DFT results

Within r²SCAN, the (110) face of orthorhombic Co2Cu2Pt in Immm, #71 (6.3 Å thick) is found to have a density of states within about 0.2 eV of the Fermi level of 0.592 states/eV per atom, a spin polarisation near the Fermi level of -45.86 % and a largest spin moment on one atom of 2.074 μB.

tetragonal BiMg8 in I4/mmm, #139 was studied in r²SCAN+D3(BJ), where its density of states within about 0.2 eV of the Fermi level equals 0.376 states/eV per atom.

Within r²SCAN, the (101) face of tetragonal Bi2Ga2Sn in I4/mmm, #139 (7.5 Å thick) (remark: doubtful) is found to have a density of states within about 0.2 eV of the Fermi level of 0.305 states/eV per atom.

Within v2-sregTM, the (001) face of orthorhombic AlBTa in Cmcm, #63 (6.2 Å thick) is found to have a density of states within about 0.2 eV of the Fermi level of 0.373 states/eV per atom.

Within HISS, Ta8Au in I4/mmm is found to have a density of states within about 0.2 eV of the Fermi level of 0.551 states/eV per atom.

Within r²SCAN+SOC, the (110) face of tetragonal Pt5Zn in P4/mmm, #123 (9.7 Å thick) (remark: doubtful) is found to have a density of states within about 0.2 eV of the Fermi level of 1.087 states/eV per atom.

The (110) face of orthorhombic Mn4Si2Y in Cmmm, #65 (14.7 Å thick) was studied in optB88-vdW, where its density of states within about 0.2 eV of the Fermi level equals 0.847 states/eV per atom.

Within r²SCAN, the (100) surface of MoFeRhNi in I-4m2 (3.6 Å film) (remark: doubtful) is found to have a density of states within about 0.2 eV of the Fermi level of 1.011 states/eV per atom, a spin polarisation near the Fermi level of -24.73 % and a largest spin moment on one atom of 2.943 μB.

tetragonal AuBa2O4 in I4/mmm, #139 was studied in optPBE-vdW, where its density of states within about 0.2 eV of the Fermi level equals 0.096 states/eV per atom.

A thin film exposing the (110) face of CuPd8 (film thickness ~12 Å, {100}-oriented with respect to the parent cubic axes, Pt in place of the outermost Pd) was studied in GGA-PBEsol, where its density of states within about 0.2 eV of the Fermi level equals 1.659 states/eV per atom.

Within GGA-PBEsol, the (110) surface of RuPt in P4/mmm (9.5 Å film) is found to have a density of states within about 0.2 eV of the Fermi level of 1.399 states/eV per atom.

Within vdW-DF-C09, the (001) face of tetragonal CrRh2 in I4/mmm, #139 (11.0 Å thick) is found to have a density of states within about 0.2 eV of the Fermi level of 1.192 states/eV per atom.

Within HSE, a thin film exposing the (010) face of Ag5Au6Sn (approximately 9 Å in thickness, {11-20}-oriented in the parent hexagonal frame, copper in place of the outermost silver) is found to have a density of states within about 0.2 eV of the Fermi level of 0.234 states/eV per atom.

Within optB88-vdW, a 2D sheet of monoclinic F6InPt in C2/m, #12 (2-layer slab) (remark: doubtful: the average over energy may be far from the value at the Fermi level itself, and can even change the other way) is found to have a density of states within about 0.2 eV of the Fermi level of 0.569 states/eV per atom.

The (100) surface of CoGe2 in C2/m (7.2 Å film) was studied in HSE, where its density of states within about 0.2 eV of the Fermi level equals 0.338 states/eV per atom.

Within HSE, orthorhombic ScZr7 in Immm, #71 is found to have a density of states within about 0.2 eV of the Fermi level of 0.439 states/eV per atom.

Within WC, a thin film exposing the (10-11) face of TaTi2 (thickness ≈ 9 Å, Zr substituted for the outermost Ti) is found to have a density of states within about 0.2 eV of the Fermi level of 1.549 states/eV per atom.

Within r²SCAN+SOC, the (100) face of tetragonal AgGa2Pt2 in P4/mbm, #127 (3.7 Å thick) is found to have a density of states within about 0.2 eV of the Fermi level of 0.479 states/eV per atom.

hexagonal PdSiTi in P-62m, #189 was studied in r²SCAN+SOC, where its density of states within about 0.2 eV of the Fermi level equals 0.517 states/eV per atom.

Within HSE, the (101) face of tetragonal MgPt4Sc5 in P4/mmm, #123 (9.8 Å thick) is found to have a density of states within about 0.2 eV of the Fermi level of 0.551 states/eV per atom.

Within r²SCAN+SOC, the (100) face of monoclinic NiP3W2 in C2/m, #12 (12.1 Å thick) is found to have a density of states within about 0.2 eV of the Fermi level of 0.540 states/eV per atom.

Ir5Pt in P4/mmm was studied in HSE, where its density of states within about 0.2 eV of the Fermi level equals 0.785 states/eV per atom.

Within r²SCAN, the (10-10) face of hexagonal Cu4InMn in P63mc, #186 (8.4 Å thick) is found to have a density of states within about 0.2 eV of the Fermi level of 0.412 states/eV per atom and a spin polarisation near the Fermi level of -8.19 %.

Within HSEsol, orthorhombic InTi in Pmma, #51 is found to have a density of states within about 0.2 eV of the Fermi level of 0.673 states/eV per atom.